Calculated properties

formula, symmetry, functional, heat of formation [eV/atom]
NaAu4In2, I4/mmm, r²SCAN, -0.27